Computed values

| compound | space group | system | functional | density of states within about 0.4 eV of the Fermi energy [states/eV per atom] |
|---|---|---|---|---|
| Nb4AlC3 | P63/mmc | Cd substituting for Nb (3-fold site), 12.5% Cd | BEEF-vdW | 0.318 |